DFT results

According to HSE06 hybrid DFT, KBaYWO6 (F-43m) has a theoretical band gap of 3.9 eV.
According to DFT (PBE), Eu2AlF7 (P-1) has a net spin moment of 1.4 Bohr magnetons per atom.